DFT results

cubic indium phosphide (space group F-43m), pair made of P on the In site and an interstitial H atom, charge +1, C3v symmetry, local vibrational mode: the 6th highest of 9 found about its light atoms, mostly of atoms other than the defect's H and P, 2-fold degenerate, in a phonon gap | r2SCAN (remark: further local modes may be missing) | fraction of the mode's kinetic energy on one P atom 2.27 Å from the defect P (largest among 3 such atoms) 0.28 | proportion of the mode's vibrational kinetic energy localised on one P neighbour 2.27 Å from the P of the defect (2nd highest of 3 such neighbours) 0.22 | fraction of the mode's kinetic energy on one P atom 2.27 Å from the defect P (3rd largest among 3 such atoms) 0.21
wurtzite gallium nitride (space group P63mc), pair made of Ga-site Ca and Ga-site Si, charge 0, C1 symmetry, local vibrational mode: the highest of 9, mainly a stretch of N-Si | r2SCAN | modal KE fraction (N neighbour, 1.72 Å from defect Si) 0.72 | KE(defect Si)/KE(mode) 0.23 | vibration angle of the defect's Si atom with respect to the c-axis 68 degrees
cubic zinc selenide, interstitial H atom, charge -1, C2v symmetry, local vibrational mode: the 3rd highest of 3, a bend or wag of H across its bonds to Zn and Zn | r2SCAN (remark: the structure may be metastable in r2SCAN) | KE(defect H)/KE(mode) 0.99 | tilt of the defect H atom's oscillation direction away from ⟨110⟩ 0 degrees
zinc-blende gallium arsenide, interstitial N atom, charge +1, Cs symmetry, local vibrational mode: the 3rd highest of 3 | r2SCAN (remark: the structure may be metastable in r2SCAN; may lie within the host's longitudinal optical band) | mode kinetic energy fraction on As at 1.90 Å from the defect N atom (higher value of 2 such neighbors) 0.21 | fractional contribution to the mode's kinetic energy from the smaller contributor of 2 arsenic atoms 1.90 Å from the defect's nitrogen 0.21 | fractional contribution to the mode kinetic energy from a Ga neighbour 1.86 Å away from the N of the defect 0.19 | KE(defect N)/KE(mode) 0.19
α-germanium, pair made of N on a lattice site and Si on a lattice site, at the measured lattice, charge -1, Cs symmetry, local vibrational mode: the 2nd highest of 5 | r2SCAN | KE(defect N)/KE(mode) 0.87 | KE(defect Si)/KE(mode) 0.07 | greater of the fractional contributions to the mode kinetic energy from the 2 Ge neighbours 1.98 Å away from the N of the defect 0.03 | fraction of the mode's kinetic energy on a Ge atom 1.98 Å from the defect's N atom (smaller fraction of 2 such atoms) 0.03 | tilt of the defect N atom's oscillation direction away from ⟨110⟩ 0 degrees
hexagonal lanthanum oxide (space group P-3m1), pair made of O-site N and La-site Si, charge 0, at a 4-fold site of O, C1 but nearly Cs symmetry, local vibrational mode: the 2nd highest of 5 | r2SCAN | KE(defect Si)/KE(mode) 0.46 | mode kinetic energy fraction on O at 1.68 Å from the defect Si atom (higher value of 2 such neighbors) 0.29 | fractional contribution to the mode's kinetic energy from the smaller contributor of 2 oxygen atoms 1.68 Å from the defect's silicon 0.22 | vibration angle of the defect's Si atom with respect to the c-axis 88 degrees